| Formula | Space group | Case | Method | Ionization potential (IP) [eV] |
|---|---|---|---|---|
| YPSe3S | P-1 | (011) facet, outermost layer Se, subsurface S, from the bulk band edges | HSE06 | 6.37 |
| MgCd2ZnSe4 | I-4 | (102) facet, outermost layer Se, subsurface MgCd2ZnSe3, from the bulk band edges | r2SCAN+rVV10 | 6.15 |
| melilite-type Ba2FeGe2O7 | - | (110) facet, outermost layer GeO, subsurface 2 O, from the bulk band edges | HSE06 | 4.84 |
| Na2ZnS2 | Ibam | (101) facet, outermost layer Na, subsurface S, from the bulk band edges | HSE06 | 5.99 |
| BiRuO5 | P1 | (001) surface, ending in O over O and O, from the bulk band edges | HSE06 | 7.86 |
| Sr3Al3Ge2SbO14 | P321 | (10-10) facet, outermost layer O, subsurface Sr, from the bulk band edges | r2SCAN | 7.47 |
| Ba3Ca2Si2N6 | C2/c | (11-1) facet, outermost layer a half-occupied layer of Ca, subsurface N, from the bulk band edges | r2SCAN | 1.89 |
| alpha-beryllium monoxide | - | (21-30) facet, outermost layer BeO, subsurface BeO, from the bulk band edges | r2SCAN | 7.64 |
| Ba2Sc2O5 | C2/c | (10-1) facet, outermost layer Ba, subsurface 2 O, from the bulk band edges | HSE06 | 4.34 |
| Mg5Si2O8F2 | P2_1/c | (10-2) facet, outermost layer F, subsurface Mg, from the bulk band edges | HSE06 | 7.51 |
| Sr3As4 | Fdd2 | (100) facet, outermost layer 2 As, subsurface 3 Sr, from the bulk band edges | HSE06 | 4.14 |
| Sr(H2PO2)2 (strontium phosphinate) | C2/c | (100) facet, outermost layer 2 H, subsurface P, from the bulk band edges | r2SCAN+rVV10 | 6.28 |
| stannite copper manganese tin selenide | - | (103) facet, outermost layer Cu, subsurface Se and Sn, from the bulk band edges | r2SCAN | 5.24 |
| BeCN2 | I-42d | (110) surface, ending in N over BeC, from the bulk band edges | r2SCAN | 7.08 |
| CdI2-type magnesium diiodide | - | (10-10) facet, outermost layer I, subsurface Mg, from the bulk band edges | HSE06 | 7.28 |
| Ga4SbAs3 | P-43m | (100) surface, ending in half a plane of SbAs over 2 Ga, from the bulk band edges | HSE06 | 5.16 |
| Zn3TeSe2 | Cc | (101) surface, ending in Zn over ZnTeSe2, from the bulk band edges | HSE06 | 5.94 |
| Y2Mo4O15 | P2_1/c | (011) facet, outermost layer O, subsurface 2 O, from the bulk band edges | HSE06 | 8.91 |
| Ce3BeCrS7 | P6_3 | (10-10) facet, outermost layer a half-occupied layer of Cr, subsurface S, S and CeS, from the bulk band edges | r2SCAN | 4.14 |
| Ag2HgGeSe2S2 | Fmm2 | (010) surface, ending in half a plane of Ag over Se, from the bulk band edges | HSE06 | 6.45 |
| CaLaCuSe2S | Cmcm | (130) surface, ending in Cu over CaS, from the bulk band edges | HSE06 | 4.78 |
| Ca2BiFeO6 | C2/m | (111) surface, ending in O over O and O, from the bulk band edges | r2SCAN+U | 5.94 |
| RbLuS2 | R-3m | (10-11) facet, outermost layer a half-occupied layer of Rb, subsurface S, from the bulk band edges | HSE06 | 4.69 |
| Sr2LaTa3O11 | Immm | (100) facet, outermost layer Sr2LaTa3O11, subsurface Sr2LaTa3O11, from the bulk band edges | HSE06 | 6.19 |